Simulation summary

Compound & Functional & Remark & Result \\
\hline
amorphous Al38Hf33Y29 oxide & r²SCAN+rVV10 & a learned potential made the glass & density 6.079 g/cm³; Young's modulus 130 GPa; mean coordination of the cations 5.68; mean bond length 2.084 Å; formation energy -3.59 eV/atom \\
amorphous As31Te69 & r²SCAN+rVV10 & a learned potential made the glass & density 5.526 g/cm³; Young's modulus 20.7 GPa; mean coordination 2.43; mean bond length 2.709 Å; formation energy 0.122 eV/atom \\